First-principles data

Task: estimate the PBEsol result for HoGa2 intermetallic (Fd-3m).
Answer: energy of formation -0.53 eV per atom

Q: What does r2SCAN give for tantalum titanium carbide (TaTi3C4) (Pm-3m)?
A: The energy of formation is -1.03 eV per atom.

Q: What does HSE06+BSE give for sodium lutetium chloride (Na3LuCl6) (R-3) (remark: doubtful)?
A: The binding energy of the lowest direct exciton is 2.003 eV, the energy of the lowest bright exciton is 5.030 eV and the refractive index at 589 nm with excitons is 1.794.

Q: What does v2-sregTM give for hafnium vanadium aluminum nitride (HfVAl2N2) (Amm2)?
A: The density of states within about 0.2 eV of the Fermi level is 0.564 states/eV per atom.

Q: What does r2SCAN give for lanthanum nickel oxide (La4NiO8) (Cmmm) (-0.5% uniaxial strain parallel to [001])?
A: The theoretical smallest direct gap is 0.959 eV.

Task: estimate the MS2 result for Al1 Ge1 H1 Sr1 (P3m1).
Answer: mean electron mass 0.33 electron masses

Q: What does rev-vdW-DF2 give for Ta5WMo6 intermetallic (Immm) (remark: doubtful: it includes the strain energy of another functional's geometry)?
A: The energy of formation is -0.19 eV per atom.

Q: What does LDA give for NiCu intermetallic (P3m1) (under an applied pressure of 2 GPa)?
A: The density of states within about 0.2 eV of the Fermi level is 1.125 states/eV per atom, the mean Fermi velocity is 2.506 10⁵ m/s, the spin polarisation near the Fermi level is -55.48 % and the largest spin moment on one atom is 0.390 μB.

Task: estimate the LDA result for sodium aluminum gallium nitride (Na3Al3Ga2N6) (P-6).
Answer: density of states within about 0.4 eV of the Fermi level 0.216 states/eV per atom

Task: estimate the PBE0 result for lithium cadmium indium selenide (LiCd2InSe4) (I-42m) ((001)-plane biaxial strain: +1.5%).
Answer: theoretical smallest direct gap 2.643 eV

Q: What does HSE06 give for strontium gallium arsenide (Sr3Ga2As4) (C2/c) ((100)-plane biaxial strain: -0.8%)?
A: The theoretical smallest direct gap is 1.486 eV, the energy relative to the unstrained cell is 1.267 meV/atom and the mean in-plane stress, positive in tension is -0.823 GPa.

Task: estimate the PBEsol result for ordered Cd0.6Hg0.4S (Imm2) (remark: doubtful: the gap is so narrow that the bands may be inverted).
Answer: mean electron mass 0.04 electron masses

Task: estimate the EAM (force field) result for Pd2Cu5 (C2/c).
Answer: volume 12.9 Å³ per atom

Q: What does r2SCAN give for Ga4As3N (Pm-3m)?
A: The lattice constant a is 5.129 Å, the density is 6.371 g/cm³ and the mean distance to the nearest neighbour is 2.564 Å.

Q: What does PET-OMAD-S (machine-learned potential) give for Mg2Zn4S5Te (P3)?
A: The bulk modulus is 62 GPa.

Q: What does HSE06 give for gadolinium gold silicide (GdAu6Si2) (P4/mmm)?
A: The net moment is 0.79 μB per atom.

Task: estimate the SevenNet-0 (machine-learned potential) result for La4In5Se13 (Pbam) (remark: without LO-TO splitting).
Answer: top optical phonon 190 cm⁻¹

Task: estimate the BEEF-vdW result for Pt5Cu2Ni intermetallic (R-3m).
Answer: net moment 0.16 μB per atom

Task: estimate the r2SCAN+rVV10 result for C5 Si1 Ti4 (R3m).
Answer: density of states within about 0.2 eV of the Fermi level 0.582 states/eV per atom

Task: estimate the PBEsol result for C1 Ge1 Si4 Sn2 (P1) (Cm ordering, 67% unlike pairs).
Answer: theoretical band gap 0.00 eV

Task: estimate the r2SCAN result for HfZr2Mg3 (I4/mmm).
Answer: volume 21.5 Å³ per atom

Task: estimate the HSE06 result for rhombohedral BiAlO3 (-2.4% uniaxial strain parallel to [11-20]).
Answer: mean electron mass 0.34 electron masses

Task: estimate the PBEsol result for Cd1 Mn2 S1 Se2 (Imm2) (remark: not the ground state).
Answer: volume 24.6 Å³ per atom

Q: What does SevenNet-0 (machine-learned potential) give for C3 Hf3 N2 V2 (I4/mmm)?
A: The volume is 11.2 Å³ per atom.